Calculated properties

Compound & Symmetry & System & Method & Remark & Result \\
\hline
gas-phase ligand exchange TiCpCl3 + AlCl3 → TiCl4 + AlCpCl2 & - & - & ωB97M-V//ωB97X-D3(BJ) & not checked against measurements & H(products) − H(reactants) at 298 K 85.5 kJ/mol; reaction Gibbs energy ΔrG at 100 °C and 1 bar 85.1 kJ/mol; reaction Gibbs energy ΔrG at 200 °C and 1 bar 85.2 kJ/mol; reaction Gibbs energy ΔrG at 300 °C and 1 bar 85.2 kJ/mol; reaction Gibbs energy ΔrG at 400 °C and 1 bar 85.2 kJ/mol \\
Zn_4/GaAs(110) (clean surface) & - & unreacted with the surface & DFT (PBEsol) & the same calculation in r2SCAN+rVV10 missed its lab check; may include a change of the surface itself; the flat form isn't level & energy of the non-flat (heaped or upright) geometry referenced to the flat-lying geometry 0.24 eV \\
the reaction RuCl2(CO)3* → RuCl2(CO)2* + CO* on Al-terminated RuAl(100) precovered with 3.7 Cl per nm² & - & 1.07 nm² cell & rev-vdW-DF2 & this method missed its lab check on clean surfaces' barriers; the search may have missed a lower arrangement of the layer & energy barrier for the surface reaction from the adsorbed initial state 1.02 eV; TS energy vs. gas-phase reactant -3.09 eV; coverage-induced shift of the transition-state energy from its clean-surface value, both relative to the gas phase 0.65 eV \\
InGaZnO4 & P2/m & Mg on Zn's site next to N on O's site, with its cations ordered, on the O site with 2 Ga + 2 Zn neighbours at a mean 1.99 Å, net spin 2 μB at charge +3 and 1 μB at charge +2, in a metastable form at charge +3 & HSE06 hybrid DFT & one charge is never the lowest (negative U); the pair isn't bound at some charges & ε(3+/2+) − Ev 0.79 eV; Ec − ε(3+/2+) 2.23 eV \\
Rh-on-Rh(100) thermal ALD with the Rh(C2H4)2(acac) half-cycle followed by the N2H4 half-cycle & - & doses: 10 Pa for 2 s then 100 Pa for 10 s, with 5 s purges, acac: acetylacetonate & a mean-field microkinetic model on r2SCAN+rVV10//rev-vdW-DF2 (worse than guessing on published processes) & this model missed its lab check; the model has no sink for the precursor's carbon, so any that stays limits growth; no growth of Rh, with solid C favoured; that may be false, as this functional puts deposition too far uphill & net Rh GPC at 100 °C 0.00 atoms/nm²; net Rh GPC at 200 °C 0.00 atoms/nm²; net Rh GPC at 300 °C 0.0067 atoms/nm² \\
Hf–N bond scission in Hf(OH)3-NHHf(OH)3 (oxidized Hf nitride surface cluster) by aqueous H2O2 with retention of the O–O bond & - & 3 further explicit waters, etchant at 1 mol/L, a path on which the metal first binds the new group & LC-ωPBE-D3(BJ)/SMD//B3LYP-D4 & this method missed its lab check; the change with temperature is unreliable; the metal has fewer neighbors than in many solids, so may react far more easily than its film; the metal may hold too few waters; ωB97M-V's barriers on metals are below measured ones; forms with a further bridge, which can be much lower, were left out & log10(k_Eyring/s⁻¹) per bond at 80 °C with 1 mol/L etchant 2.3 \\
(110) surface of silicon with every outermost atom terminated by a single hydrogen atom & - & etch step (*Si)(*SiH)2SiI + I2(g) → (*SiH)2SiI2 + *SiI (I2 breaking the Si-Si back bond), 1.25 nm² cell & HSE06-D3(BJ)//r2SCAN+rVV10 & not checked against measurements & reaction energy at the most favourable site found (product relative to separated reactants) -0.09 eV \\
reaction MoH2Cp2* → MoH2(cyclo[CCHCHCHCH])(Cp)* + H* on Mo(321) precovered with 10.8 O per nm² & - & 1.67 nm² cell & harmonic transition-state theory on rev-vdW-DF2 & this method missed its lab check on clean surfaces' barriers; an adsorbate's ring lies on the surface, and has nearly left its metal; an adsorbed state may be short-lived; it may split as it lands; the barrier may be too low, as DFT didn't follow the whole path; the path may rise further; only an estimate, as no saddle converged; may be too fast, as any rise to the separated fragments isn't counted & 200 °C forward rate constant, log10(k/s⁻¹) 8.4; 300 °C forward rate constant, log10(k/s⁻¹) 9.2; 400 °C forward rate constant, log10(k/s⁻¹) 9.7 \\
monoclinic HfO2 & P21/c & Ca on Hf's site, charge -1, spin 1/2, about C1 symmetry, nucleus: O with 3 Hf at 2.04 to 2.19 Å, 2.74 Å from the atom with the most spin & r2SCAN on HSE06 geometries & this charge is never the stable one; in a test radical the isotropic part was over 25% off the all-electron value & a_iso(¹⁷O) -11.9 MHz; ¹⁷O anisotropic hfi parameter (A∥ − a)/2 -9.94 MHz \\
the gas-phase dissociative ionization e⁻ + LaCl3(thf) → LaCl2(thf)⁺ + Cl + 2 e⁻ & - & thf: tetrahydrofuran & r2SCAN-D4//ωB97X-D3(BJ) & not checked against measurements & Eth (thermochemical, 0 K) 10.45 eV \\
wurtzite zinc oxide & P6_3mc & Sb dopant on a Zn site (SbZn), charge +2, 1 unpaired electron, no free-carrier scattering, averaged over directions & HSE06 (partly with r2SCAN force constants) + T-matrix and Boltzmann transport & the same calculation in r2SCAN missed its lab check on dopants that give free carriers; the defect's scattering is probably a little low; leaves out scattering by the defect's spin or reorientation & κ_lat(300 K) at a defect concentration of 1×10¹⁷ cm⁻³ 53.8 W/m·K; phonon thermal conductivity at room temperature and a defect density of 1 × 10¹⁸ cm⁻³ 51.5 W/m·K; κL at room temperature with 1 × 10¹⁹ defects/cm³ 40.9 W/m·K; κph (T = 300 K, N_def = 1 × 10²⁰ cm⁻³) 20.1 W/m·K; phonon heat conductivity for 1 × 10²¹ defects per cubic centimeter at room temperature 5.63 W/m·K \\
zircon-type hafnium silicate & - & La dopant on a Hf site next to an Y dopant on a Hf site (LaHf–YHf), in its lowest form at each charge & HSEsol & the supercell may bias an open shell's anisotropy; not checked against measurements & minimum principal component of the elastic dipole tensor for q = 0 (positive = expansive) 35.7 eV; second-largest principal component of the elastic dipole tensor for charge state 0 (positive if the defect expands the lattice) 37.7 eV; elastic dipole tensor, max. principal value (q = 0, > 0 for expansion) 48.2 eV \\
the reaction SiH3N(CH3)2* → N(CH3)2* + SiH3* on Si-terminated TaSi2(10-12) precovered with 7.9 Cl per nm² & - & 1.53 nm² cell & optB88-vdW//rev-vdW-DF2 & the same calculation in rev-vdW-DF2 missed its lab check on clean surfaces' barriers; the layer has a lower arrangement that the search missed; the surface itself rearranges; the layer rearranges into a higher form than its reference, and a lower one may exist; may include a further rebuilding of the surface & coverage-induced shift of the transition-state energy from its clean-surface value, both relative to the gas phase 1.23 eV \\
aqueous conversion of [Sr(C5H7O2)(OH)(H2O)5] (distorted dodecahedral, singlet, ligand bound by 2 carbonyl O) to [Sr(C5H7O2)(OH)(H2O)7] (capped square antiprismatic, singlet, ligand bound by 1 carbonyl O) & - & balanced by liquid water; ligand, in any protonation state: acetylacetonate & LC-ωPBE-D3(BJ)/SMD//B3LYP-D4 with no outer waters & not checked against measurements & Gibbs energy change under standard-state conditions at 25 °C 25.7 kJ/mol \\
S at the asymmetric 82° grain boundary (-1 3 -2)/(-1 0 1) in C54 TiSi2 & - & lowest arrangement found, 4.97 solute atoms per nm², with a the shortest axis and c the longest & DFT (PBEsol) & not checked against measurements; the solute changed the boundary's structure; counted from an added atom in the bulk, though it's lower there on a host's site; a lower structure may exist & segregation energy from an interstitial site in bulk TiSi2 (negative if bound) (mean per solute atom) -2.48 eV \\
clean (0001) surface of β-Si3N4 & - & surface Si atom (bonded to 3 N, and to C of the adsorbate; 0.2 Å below the adsorbate-free surface's top heavy atom) beside intact adsorbed GaEt3, coverage 0.67 per nm² & r2SCAN on r2SCAN+rVV10 geometries & the surface is metastable, as it has a lower form; partly dissociated, with a bond stretched by over 18%; at best metastable, as a reacted form is lower & ground-state Bader charge of Si 2.99 e; atoms-in-molecules (AIM) charge on Si with the core vacancy present and its charge counted 2.68 e \\
gaseous Ti(O)H & - & name: hydridooxotitanium & PBE0-D3(BJ)//ωB97X-D3(BJ) & - & electron affinity E(optimized neutral) − E(optimized anion) 1.19 eV \\
zinc-blende aluminum phosphide & F-43m & Ba dopant on an Al site (BaAl) & HSE06 hybrid DFT & not checked against measurements & highest thermodynamically stable charge state 1 e; lowest stable charge state -1 e \\
an O vacancy near the interface of amorphous HfO2 on amorphous Al2O3 & - & 5.0 Å into the amorphous Al2O3 from interface 1, at a site bonded to 3 Al, Fermi level at the VBM of amorphous HfO2, against O2 molecules & r2SCAN meta-GGA & one site in one model; not converged with the cell's size; not checked against measurements & formation energy (q = 0) 7.05 eV \\
clean GaN(10-10) & - & reaction N2H4(g) → NH2* + NH2* (dissociative adsorption; NH2 goes to the Ga atom and NH2 to the N atom) at two top atoms that face each other across a trough (bare Ga and bare N), 1.32 nm² cell & HSE06-D3(BJ)//r2SCAN+rVV10 & not checked against measurements & binding energy before reaction (negative if bound) -2.11 eV; reaction energy ΔE, separated reactants → product -1.59 eV \\
BPSG with an atomic ratio B:P:Si = 3:2:14 (modeled as Si28B6P4O75) & - & reaction Si-O + HCl → Si-Cl + H-O of one molecule with one Si-O bond, at one 1.62 Å bond picked for a low transition state, with the attacked Si bonded to 4 O, and the leaving O to 2 Si at an angle of 137° to the bond & r2SCAN+rVV10 & not checked against measurements; the glass is a bond-switching model & ΔE(free molecule + empty glass → pre-reaction complex) -0.59 eV \\
the reaction MoCl4* + Si* → MoCl3* + SiCl* on Si-terminated Mo5Si3(110) & - & - & harmonic transition-state theory on r2SCAN+rVV10//rev-vdW-DF2 & the same calculation in rev-vdW-DF2 missed its lab check on barriers; the barrier may be far too high, as the path may not begin at the reactant's lowest pose; the path may not begin at the reactant's pose & log10 of the reverse rate constant in s⁻¹ at 300 °C, per site at unit coverages -6.6 \\
α-alumina & - & vanadium dopant on an Al site, charge +1, spin 1/2, about C1 symmetry, nucleus: O with 3 Al at 1.87 to 2.00 Å and 1 V at 2.00 Å, 2.0 Å from the atom with the most spin & PBEsol on HSE06 geometries & - & a_iso(¹⁷O) -0.07 MHz; ¹⁷O anisotropic hfi parameter (A∥ − a)/2 -3.47 MHz; ¹⁷O CQ 2.67 MHz; local spin population from Voronoi analysis 0.018 electrons \\
baddeleyite (zirconia) & - & Mg dopant on a Zr site next to the H interstitial (Mg(Zr)–H(i)), charge 0, spin 1/2, about C1 symmetry, nucleus: O with 2 Zr at 2.08 to 2.12 Å and 1 O at 2.35 Å, with the most spin & HSE06 hybrid DFT & this charge is never the stable one & l = 1 component of the spin population in the atom's PAW sphere 0.596 electrons \\
gaseous GaMe2(nBu) & - & name: butyldimethylgallium & CCSD(T)//ωB97X-D3(BJ) & not checked against measurements & adiabatic ionization energy (AIE) 8.09 eV \\
a-Ga2O3 & - & O atom (neighbours Ga at 1.84 Å (which has 4 O), Ga at 1.88 Å (5 O), Ga at 1.95 Å (6 O)), defect-free, quenched sample 6, 1 eV broadening, energy scale calibrated to ZnO's measured peak & r2SCAN with a full core hole & such values missed their lab check; a learned potential made the glass & O K-edge onset energy (σ = 0.25 Mb) 533.03 eV; centre of gravity of the oxygen K-edge X-ray absorption spectrum over 528–548 eV 538.93 eV; O K-edge NEXAFS peak position (1st of 2) 535.0 eV; E_peak (O K-edge XAS, 2nd of 2 peaks) 538.2 eV \\
H-containing amorphous SiOCN (11 at.% H, simulated as Si40O40N18C10H14) & - & reaction Si-N + H2S → Si-SH + H-N of one molecule with one Si-N bond, at one 1.75 Å bond picked for a low product, with the attacked Si bonded to 2 O and 2 N, and the leaving N to 3 Si at angles of 125° and 126° to the bond & r2SCAN+rVV10 & barely checked against measurements; the glass is a bond-switching model; probably about 0.2 eV too low, to judge by coupled cluster on molecules & TS energy (relative to the isolated molecule and bare glass) 1.04 eV; E_act with respect to the molecule's most favorable state next to the bond 1.59 eV \\
reaction Ir(MeCp)(cod)* + O* → Ir(cyclo[CCH2CH2CHCHCH2CH2CH])(MeCp)* + OH* on Ir(111) precovered with 7.4 O per nm² & - & 1.61 nm² cell, cod: 1,5-cyclooctadiene & harmonic transition-state theory on r2SCAN+rVV10//rev-vdW-DF2 & the same calculation in rev-vdW-DF2 missed its lab check on clean surfaces' barriers; includes a transfer of charge that depends on the cell, and is probably overstated; may be too fast, as any rise to the separated fragments isn't counted & log10 of the site-normalized forward rate constant in s⁻¹ at unit coverages, 200 °C 0.5; log10 of the site-normalized forward rate constant in s⁻¹ at unit coverages, 300 °C 2.8; log10 of the site-normalized forward rate constant in s⁻¹ at unit coverages, 400 °C 4.4 \\
hexagonal lanthanum oxide & - & Mn interstitial (Mn(i)) & r2SCAN with HSE06 band edges & a lower state may be missing; such peaks were too low in GaN & emission maximum assuming radiative electron capture by a center of charge +3 1.40 eV \\
low quartz (silica) & - & Ge dopant on a Si site next to a Hf dopant on a Si site (GeSi–HfSi), charge -1, spin 1/2, about C1 symmetry & r2SCAN on HSE06 geometries & a lower, rearranged state exists & total germanium spin population 0.53 electrons; total hafnium spin population 0.00 electrons; total oxygen spin population 0.45 electrons; total silicon spin population 0.02 electrons \\
reaction Ru(cymene)(tmm)* + O* → Ru(cymene)* + CH2C(CH2)CH2O* on Ru(0001) precovered with 5.0 O per nm² & - & 1.59 nm² cell, cymene: p-cymene, tmm: trimethylenemethane & rev-vdW-DF2 & this method missed its lab check on clean surfaces' barriers; the clean surface's value is doubtful; DFT didn't follow the whole path; the clean surface's cell may differ in width; it binds differently on the clean surface & coverage-induced shift of the transition-state energy from its clean-surface value, both relative to the gas phase -0.21 eV \\
amorphous Ga-Zn-O with Ga:Zn = 2:1 & - & Ga atom (bonded to 4 O; 3.73 Å from the defect) at an O vacancy with one H 3.6 Å away (charge -1; as H on metal; the missing O was bonded to 2 Ga and 1 Zn; the metals nearest to the vacant site are Ga at 1.5 Å, Ga at 1.6 Å, Zn at 2.1 Å, Ga at 3.2 Å and Ga at 3.2 Å) & HSE06 on r2SCAN geometries & such values missed their lab check; a learned potential made the glass; metals trap two of the electrons; includes a lasting rearrangement of the glass & C_Q(⁷¹Ga) -15.0 MHz \\